We ran optB88-vdW//rev-vdW-DF2 on the reaction 3 Hf(N(CH3)2)4(g) + SiCl4(g) → Hf2Si(s) + HfCl4(g) + 12 CH3NCH2(g) + 6 H2(g) (remark: this method missed its lab check, putting depositions too far uphill) and found that its electronic energy change of the reaction, ΔE is 15.69 eV, its free energy of reaction, ΔGr, at 200 °C and a partial pressure of 1 bar for each gas is 3.53 eV, its free energy of reaction, ΔGr, at 300 °C and a partial pressure of 1 bar for each gas is 1.41 eV and its free energy of reaction, ΔGr, at 400 °C and a partial pressure of 1 bar for each gas is -0.71 eV.
We ran r2SCAN on HSE06 geometries on a Pd substitutional on Si in 4H-silicon carbide (P63mc, No. 186) (4H polytype, charge -1, spin 3/2, on the hexagonal site of Si, about C3v symmetry, nucleus: Si with 4 C at 1.83 to 1.90 Å, 3.09 Å from the atom with the most spin, mean of 6 alike) and found that its local spin population from Voronoi analysis is 0.022 electrons.
We ran r2SCAN meta-GGA on a Ga atom (bonded to 4 O; 3.62 Å from the defect) at an O vacancy (charge 0; the missing O was bonded to 1 In and 3 Zn; nearest metals Zn at 1.5 Å, Zn at 1.6 Å, Zn at 1.6 Å, In at 2.4 Å and Zn at 3.6 Å) in amorphous mixed oxide of indium, gallium and zinc in the atomic proportions 1:1:4 (remark: not checked against measurements; a learned potential made the glass; with the core hole its sign may differ) and found that its initial-state Ga 1s binding energy relative to the average for gallium in the defect-free film is -0.16 eV and its initial-state contribution to the Ga 1s binding energy shift, referenced to the same atom with no defect present is -0.03 eV.
When the reaction ScCp2Cl* → ScCp2* + Cl* on Al/Sc-terminated Al3Sc(111) precovered with 2.5 (Cp) per nm² (2.03 nm² cell) is calculated with harmonic transition-state theory on r2SCAN+rVV10//rev-vdW-DF2 (remark: the same calculation in rev-vdW-DF2 missed its lab check on clean surfaces' barriers; the surface itself rearranges; any barrier to entering the layer is left out; may be too fast, as any rise to the separated fragments isn't counted), the log10(sr) at 300 °C, with sr the reactive sticking coefficient without blocking by the layer is -4.4.
We ran r2SCAN+rVV10 on a 3-atom Rh cluster on α-cristobalite SiO2(101) with 4.9 NH2 per nm² (unreacted with the surface) (remark: this method missed its lab check; may include a change of the surface itself; rests on an intact structure that is metastable against reacting with the surface; the surface is metastable, as it has a lower form) and found that its heaped or upright form energy, taken relative to the flat-lying form is -0.23 eV.
We ran r2SCAN+rVV10//rev-vdW-DF2 on Ru(CH3)Cp(CO)2 adsorbed on Ru(0001) precovered with 7.5 CO per nm² (1.59 nm² cell) (remark: the same calculation in rev-vdW-DF2 missed its lab check on clean surfaces; it may split as it lands) and found that its weakening of adsorption relative to the clean surface (positive if weaker) is 0.36 eV.
We ran ωB97M-V/SMD//B3LYP-D4 on the aqueous cleavage of the Si-C bond of Si(OH)2F-CH2SiH3 (a cluster model of SiC or SiCO) by HF with H3O⁺ (3 further explicit waters, etchant at 1 mol/L, its parts already together, an alternative to the lowest path found, associative path) (remark: this method missed its lab check) and found that its maximum Gibbs energy rise from the reactants or any minimum to a later transition state at 25 °C is 152.2 kJ/mol.
When wurtzite GaN with Ca on 16.7% of the cation sites and Zr on 16.7% of the cation sites ((0001) film at -2% biaxial strain, one quasi-random Ga32Ca8Zr8N48 cell) is calculated with DFT-LDA (remark: not checked against measurements), the c-axis longitudinal acoustic velocity with piezoelectric stiffening is 6.95 km s⁻¹.
When the ligand transfer F* + AlCl(CH3)2 → CH3* + AlFCl(CH3), which hands CH3 to a top In atom (originally bonded to 3 O and 3 F; already with 2 CH3 in place of as many F; already 2.7 Å from its original site) on fluorinated bixbyite In2O3(111), with 3.4 F per nm² (1.78 nm² cell) is calculated with transition-state theory on rev-vdW-DF2//r2SCAN+rVV10 (remark: r2SCAN+rVV10 missed its lab check on barriers; the barrier may be largely the molecule's release from another site; the products lie above the transition state; the reagent may bind far more strongly at the surface's O), the log10 k (k in s⁻¹) at 150 °C, starting from the adsorbed state is -5.2, the log10 k (k in s⁻¹) at 250 °C, starting from the adsorbed state is -1.9 and the log10 k (k in s⁻¹) at 350 °C, starting from the adsorbed state is 0.3.
We ran PBEsol on r2SCAN geometries on Nb substituting for Ta in amorphous TaC (mean over sites) (remark: not checked against measurements; a learned potential made the glass; sites were chosen for an easy hop of the host's atom) and found that its dopant–vacancy pair binding energy, adjacent Ta vacancy, positive if attractive is -0.02 eV, its energy barrier for hopping into an adjacent Ta vacancy is 1.39 eV and its Ea(vacancy hop) − Ea(Ta self-hop), from barrier difference minus vacancy binding is -0.08 eV.
We ran HSE06 hybrid DFT on a Mg interstitial defect in molybdenite (molybdenum disulfide) (P63/mmc, No. 194) (with the pure elements as reservoirs) (remark: a lower state may be missing; not checked against measurements) and found that its midgap formation energy is -0.05 eV.
We ran r2SCAN meta-GGA on an O atom (bonded to 1 In and 3 Zn; 3.09 Å from the defect) at interstitial H (charge +1; as a hydroxyl; nearest metals Zn at 2.4 Å, Zn at 2.4 Å, Zn at 2.5 Å, Zn at 2.6 Å and In at 2.8 Å) in indium zinc oxide (amorphous, 1 In per 2 Zn) (remark: not checked against measurements; a learned potential made the glass; without the cell's charged background, about 0.2 eV higher per unit of positive charge; with the core hole its sign may differ) and found that its initial-state O 1s binding energy relative to the average for oxygen in the defect-free film is -0.07 eV and its initial-state contribution to the O 1s binding energy shift, referenced to the same atom with no defect present is 0.19 eV.
We ran r2SCAN meta-GGA on diffusion of the interstitial O along the coincidence interface of C54 TiSi2(001) with Ru(0001) (matched at 1:3 surface cells, rotated by 29.9°, Ru strained by 2% and 1.4%, with a the shortest axis and c the longest) (remark: this method missed its lab check; an idealized interface) and found that its migration energy barrier in the [110] direction is 0.56 eV, its migration activation energy in-plane, at right angles to [110] is 0.56 eV, its excess migration barrier over bulk for the easiest direction is 0.10 eV and its migration barrier in the easiest direction minus the bulk's, plus the segregation energy is -0.46 eV.
We ran r2SCAN+rVV10 on a C atom (in CO; bonded to O, and to Ti of the surface) of the adsorbed product of the step CoCp(CO)2 → Co(C5H5)(CO)* + CO* on bare TiN (100) substrate (coverage 0.86 per nm²) (remark: the product may have lower forms) and found that its d(C–O) is 1.14 Å, its adsorbate–surface C–Ti bond length is 2.19 Å and its vertical position with respect to the top non-H surface atom prior to adsorption is 2.1 Å.
We ran DFT (PBEsol) on a Co interstitial defect in rutile tin dioxide (P42/mnm, No. 136) (in the lowest form on its migration path) (remark: the supercell may bias an open shell's anisotropy; not checked against measurements) and found that its lowest principal value of the elastic dipole tensor for q = +3, EF = E_VBM (positive = expansive) is 1.8 eV, its intermediate principal value of the elastic dipole tensor (positive = expansive) for charge state +3, Fermi level at the VBM is 4.7 eV and its largest principal value of the elastic dipole tensor in charge state +3 with the Fermi level at the VBM (positive for lattice expansion) is 14.4 eV.
When polar orthorhombic (Pca21) Hf0.5Zr0.5O2 with Mg on 6.25% of the cation sites and compensating vacancies on 3.12% of the O sites ((111) film at +2% biaxial strain, one quasi-random Hf15Zr15Mg2O62 cell, lowest unconstrained path found for polarization reversal in 32 formula units) is calculated with DFT-LDA (remark: not checked against measurements), the transition-state energy for polarization switching, relative to the initial polar state is 12.3 meV per formula unit.
We ran PBE0-D3(BJ)//ωB97X-D3(BJ) on the gas-phase oxidative addition Rh(Me-amd)(CO)2 + PH3 → RhH(Me-amd)(PH2)(CO)2 (Me-amd: N,N'-dimethylacetamidinate) (remark: the same calculation in ωB97M-V missed its lab check on transition metals' reaction enthalpies) and found that its heat of reaction ΔH at 298 K is 7.9 kJ/mol.
When B substituting for Ru in amorphous Ru80P20 (mean over sites) is calculated with r2SCAN meta-GGA (remark: not checked against measurements; a learned potential made the glass; some hops differ from the host atom's; sites were chosen for an easy hop of the host's atom), the dopant–vacancy pair binding energy, adjacent Ru vacancy, positive if attractive is 0.04 eV.
When a pair made of a Te substitutional on As and an O substitutional on As in ZB gallium arsenide (charge +1, spin 1/2, about C1 symmetry, nucleus: Ga with 3 As at 2.46 Å, with the most spin) is calculated with r2SCAN on HSE06 geometries (remark: this charge is never the stable one), the local spin population from Voronoi analysis is 0.370 electrons.
When the AlI2–F bond-breaking step AlFI2* → AlI2* + F* on Al-terminated D023-ZrAl3(110) is calculated with RPBE//rev-vdW-DF2, the activation barrier relative to the adsorbed reactant is 0.39 eV and the transition-state level on the energy profile, with the gas-phase reactant as zero is -1.34 eV.
We ran HSE06 (relaxed in HSE06) on oxygen interstitial defect in amorphous In-Ga-Zn oxide of metal composition In:Ga:Zn = 1:3:6 (remark: a learned potential made the glass; not checked against measurements; it may sooner change its charge at some sites; a lower hop is often missed) and found that its standard deviation over sites of the lowest single-hop barrier (charge -2, the spare oxide ion moves on) is 0.35 eV.
We ran ωB97M-V/SMD//B3LYP-D4 on the oxidative reaction of the ClO⁻ ion with the Ge–Ge linkage of Ge(GeH3)3–GeH3 (a molecular model of germanium) in aqueous medium (3 further explicit waters, etchant at 1 mol/L, one-step oxidation) (remark: this method missed its lab check; the change with temperature is unreliable; only the oxidant's O transfer was searched, and its Cl transfer may be much faster; ωB97M-V's barriers for Ge and SiGe are far above those from measured etch rates) and found that its maximum Gibbs energy rise from the reactants or any minimum to a later transition state at 80 °C is 122.4 kJ/mol and its log10 of the Eyring rate constant per bond (s⁻¹) at 80 °C and 1 M etchant is -5.2.
When a pair made of a H interstitial defect and a S substitutional on O in monoclinic gallium oxide (on the O site with 3 Ga neighbours at a mean 1.91 Å, net spin 0 μB at charge +3 and 1 μB at charge +2) is calculated with DD-r2SCAN (remark: a lower electronic state was found; one charge is never the lowest (negative U); the pair isn't bound at some charges; such values missed their lab check), the relaxation energy in charge state +3, from the equilibrium geometry of charge state +2 is 3.19 eV.
When a surface Hf atom (bonded to 5 O, and to F of the adsorbate; 0.9 Å below the adsorbate-free surface's top heavy atom; Hf-O 2.01 to 2.19 Å, Hf-adsorbate F 2.12 Å) beside reacted hexafluorobutadiene (split into C4F4 (on Hf and O) and 2 × F (on Hf)) on bare monoclinic HfO2(001) (coverage 0.95 per nm²) is calculated with r2SCAN ΔSCF on r2SCAN+rVV10 geometries (remark: its lab check passed, but had no case like this; the surface is metastable, as it has a lower form; other products may be lower; less sure for a transition metal in a compound), the binding energy offset of the hafnium 4f7/2 photoemission peak from the substrate's own peak is -0.32 eV, the initial-state part of BE(Hf 4f7/2) − BE(substrate Hf 4f7/2) is -0.53 eV and the final-state relaxation term in BE(Hf 4f7/2) − BE(substrate Hf 4f7/2) is 0.21 eV.